1. In2Bi in P6_3/mmc, no. 194: PET-OMAD-S (machine-learned potential) formation energy 0.0 eV/atom
2. NbMo2S3Se3 in P3m1: LDA (remark: doubtful: it includes the strain energy of another functional's geometry) formation energy -0.9 eV/atom
3. NbS2 in P6_3/mmc, no. 194: LDA (remark: doubtful: it includes the strain energy of another functional's geometry) formation energy -1.2 eV/atom; vs lab value: NbS2 (phase not stated): formation enthalpy = -356 kJ/mol (298.15 K)
4. CsRbZrF6 in P-3m1, no. 164, 100% unlike-species pairs, P-3m1 ordering: PET-MAD-S 1.6 (machine-learned potential) formation energy -3.7 eV/atom
5. SiTa in I-4m2, no. 119: PET-OMAD-S (machine-learned potential) formation energy 0.1 eV/atom
6. Zn6SnPbO2 in Fm-3m, no. 225: r²SCAN (remark: doubtful: it includes the strain energy of another functional's geometry) formation energy -0.1 eV/atom
7. anti-NiAs-type NbN: PET-OMat-S (machine-learned potential) formation energy -0.9 eV/atom; vs lab value: NbN (phase not stated): formation enthalpy = -59 kcal/mol (298 K)
8. Sc2Ge2Te5 in P3m1, P3m1 order with 14% unlike pairs: LDA (remark: doubtful: it includes the strain energy of another functional's geometry) formation energy -0.7 eV/atom
9. MgLa2TiO6 in P4/mmm, no. 123: GGA-PBE (remark: doubtful: it includes the strain energy of another functional's geometry) formation energy -3.1 eV/atom
10. HfZr2O6 in C2: GGA-PBE (remark: doubtful) formation energy -3.2 eV/atom
11. Sn3SSe5 in P3m1, no. 156: LDA (remark: doubtful: it includes the strain energy of another functional's geometry) formation energy -0.3 eV/atom
12. Li2FeCoO4 in I-4m2, no. 119: r²SCAN (remark: doubtful: it includes the strain energy of another functional's geometry) formation energy -1.7 eV/atom
13. SnSe, freestanding sheet: GGA-PBE formation energy -0.4 eV/atom
14. ZnSiP2 in R3m: PET-MAD-S 1.6 (machine-learned potential) (remark: doubtful: it includes the strain energy of another functional's geometry) formation energy -0.3 eV/atom; vs lab value: ZnSiP2 (I-42d): formation enthalpy = -123.9 kJ/mol
15. BeSc2P2S in P-6m2, no. 187: rSCAN (remark: doubtful: it includes the strain energy of another functional's geometry) formation energy -1.2 eV/atom
16. MgZnSe2 in P3m1: PBEsol+D3(BJ) formation energy -0.8 eV/atom
17. Ge2Ta2O7 in Fd-3m: MACE-MPA-0 (machine-learned potential) formation energy -2.3 eV/atom
18. MoIrGe2 in P2_1, no. 4: LDA formation energy -0.2 eV/atom
19. AgPO3 in R3m, no. 160: GGA-PBEsol formation energy -1.2 eV/atom
20. TaSi2 in Fddd, no. 70: SCAN (remark: doubtful: it includes the strain energy of another functional's geometry) formation energy -0.4 eV/atom; vs lab value: TaSi2 (P6222): formation enthalpy = -27.9 kcal/mol, or -0.403 eV/atom (298 K)
21. Cu4SSe in Amm2, no. 38: r²SCAN formation energy -0.1 eV/atom
22. Nb3Co2NiSi3 in P3m1: PET-OMat-S (machine-learned potential) formation energy -0.3 eV/atom
23. hexagonal BaH2: LDA (remark: doubtful: it includes the strain energy of another functional's geometry) formation energy -0.7 eV/atom; vs lab value: BaH2 (distorted PbCl2 type, Pnma): formation enthalpy = -40.9 kcal/mol, or -0.591 eV/atom
24. TaTiAl6 in C2/m: GGA-PBEsol formation energy -0.4 eV/atom
25. Sc2Li2Sn in P4/mbm, no. 127: PET-OMat-S (machine-learned potential) formation energy -0.2 eV/atom
26. Cu2CdZnO4 in P4/mmm, no. 123: GGA-PBE formation energy -0.7 eV/atom
27. CdHgSe2 in P3m1, no. 156: GGA-PBEsol formation energy -0.4 eV/atom
28. spinel Y2CdSe4: PET-OMAD-S (machine-learned potential) formation energy -1.5 eV/atom
29. Ge2ZrHfO6 in Amm2, no. 38: r²SCAN formation energy -2.6 eV/atom
30. Pb2InNbO6 in Amm2, no. 38: r²SCAN (remark: doubtful: it includes the strain energy of another functional's geometry) formation energy -2.0 eV/atom
31. Fe3SeO6 in R3: rSCAN (remark: doubtful: it includes the strain energy of another functional's geometry) formation energy -1.2 eV/atom
32. NbTiN2 in P-6m2, no. 187: PET-OMat-S (machine-learned potential) formation energy -1.3 eV/atom